Simulation summary

rev-vdW-DF2 run on Ir(110) substrate with a pseudomorphic V coating (remark: the same calculation in r2SCAN+rVV10 missed its lab check on wetting; the program warned about an electronic state) finished: Eb(1 ML) = (E_slab + N E_atom − EML/slab)/N = 6.65 eV
PBEsol run on Pd(100) substrate with a pseudomorphic Pt coating (remark: the same calculation in r2SCAN+rVV10 missed its lab check on wetting; the program warned about an electronic state) finished: Eb(1 ML) = (E_slab + N E_atom − EML/slab)/N = 6.31 eV
r²SCAN+rVV10 run on pseudomorphic Pd on clean Ti-terminated TiN(111) (remark: this method missed its lab check on wetting; the slab's magnetism may be an artefact) finished: Eb(1 ML) = (E_slab + N E_atom − EML/slab)/N = 5.53 eV
rev-vdW-DF2 run on nickel film strained to the in-plane lattice constant of fcc Co(110) (remark: the same calculation in r2SCAN+rVV10 missed its lab check on wetting; the program warned about an electronic state) finished: Eb(1 ML) = (E_slab + N E_atom − EML/slab)/N = 5.01 eV
rev-vdW-DF2 run on Pd(100) substrate with a pseudomorphic Nb coating (remark: the same calculation in r2SCAN+rVV10 missed its lab check on wetting; the program warned about an electronic state) finished: Eb(1 ML) = (E_slab + N E_atom − EML/slab)/N = 7.27 eV
rev-vdW-DF2 run on Mg(0001) substrate with a pseudomorphic Pt coating (remark: the same calculation in r2SCAN+rVV10 missed its lab check on wetting; the program warned about an electronic state) finished: Eb(1 ML) = (E_slab + N E_atom − EML/slab)/N = 5.89 eV
r²SCAN+rVV10 run on pseudomorphic Co on O-terminated TiN(111) (1 ML O at the next N positions) (remark: this method missed its lab check on wetting; an idealized termination) finished: Eb(1 ML) = (E_slab + N E_atom − EML/slab)/N = 3.01 eV
rev-vdW-DF2 run on W(100) substrate with a pseudomorphic Pt coating (remark: the same calculation in r2SCAN+rVV10 missed its lab check on wetting; the program warned about an electronic state) finished: Eb(1 ML) = (E_slab + N E_atom − EML/slab)/N = 7.21 eV
rev-vdW-DF2 run on Ir(100) substrate with a pseudomorphic Pt coating (remark: the same calculation in r2SCAN+rVV10 missed its lab check on wetting; the program warned about an electronic state) finished: Eb(1 ML) = (E_slab + N E_atom − EML/slab)/N = 6.41 eV
PBEsol run on pseudomorphic V on Ta(100) (remark: the same calculation in r2SCAN+rVV10 missed its lab check on wetting; the program warned about an electronic state) finished: Eb(1 ML) = (E_slab + N E_atom − EML/slab)/N = 5.94 eV
PBEsol run on Au(100) substrate with a pseudomorphic Pt coating (remark: the same calculation in r2SCAN+rVV10 missed its lab check on wetting; the program warned about an electronic state) finished: Eb(1 ML) = (E_slab + N E_atom − EML/slab)/N = 5.66 eV
r²SCAN+rVV10 run on pseudomorphic Pd on Zn(0001) (remark: this method missed its lab check on wetting) finished: Eb(1 ML) = (E_slab + N E_atom − EML/slab)/N = 4.29 eV, energy of the substrate-capped first monolayer relative to the uncapped overlayer, per film atom = -0.49 eV
PBEsol run on pseudomorphic V on Co(0001) (remark: the same calculation in r2SCAN+rVV10 missed its lab check on wetting; the program warned about an electronic state) finished: Eb(1 ML) = (E_slab + N E_atom − EML/slab)/N = 5.63 eV
PBEsol run on pseudomorphic Nb on Pt(110) (remark: the same calculation in r2SCAN+rVV10 missed its lab check on wetting; the program warned about an electronic state) finished: Eb(1 ML) = (E_slab + N E_atom − EML/slab)/N = 8.60 eV
rev-vdW-DF2 run on Ir(100) substrate with a pseudomorphic Ni coating (remark: the same calculation in r2SCAN+rVV10 missed its lab check on wetting; the program warned about an electronic state) finished: Eb(1 ML) = (E_slab + N E_atom − EML/slab)/N = 5.21 eV
r²SCAN+rVV10 run on Al(110) substrate with a pseudomorphic Co coating (remark: this method missed its lab check on wetting; includes a change of the substrate itself; a form with a torn or sheared substrate is lower) finished: Eb(1 ML) = (E_slab + N E_atom − EML/slab)/N = 4.55 eV, energy of the substrate-capped first monolayer relative to the uncapped overlayer, per film atom = -0.84 eV
r²SCAN+rVV10 run on pseudomorphic Pd on bare Ta-terminated theta-TaN(0001) (remark: this method missed its lab check on wetting; the slab's magnetism may be an artefact) finished: Eb(1 ML) = (E_slab + N E_atom − EML/slab)/N = 5.68 eV
rev-vdW-DF2 run on pseudomorphic Pt on bare TiC(100) (remark: the same calculation in r2SCAN+rVV10 missed its lab check on wetting; the program warned about an electronic state) finished: Eb(1 ML) = (E_slab + N E_atom − EML/slab)/N = 5.66 eV
rev-vdW-DF2 run on coherent Pb/ZrN(100) film-substrate system, with Pb strained to the bare substrate (remark: the same calculation in r2SCAN+rVV10 missed its lab check on wetting; the program warned about an electronic state) finished: Eb(1 ML) = (E_slab + N E_atom − EML/slab)/N = 3.11 eV
PBEsol run on pseudomorphic V on bare MgO(100) (remark: the same calculation in r2SCAN+rVV10 missed its lab check on wetting; the program warned about an electronic state) finished: Eb(1 ML) = (E_slab + N E_atom − EML/slab)/N = 3.48 eV
PBEsol run on Ag(111) substrate with a pseudomorphic Nb coating (remark: the same calculation in r2SCAN+rVV10 missed its lab check on wetting; the program warned about an electronic state) finished: Eb(1 ML) = (E_slab + N E_atom − EML/slab)/N = 6.59 eV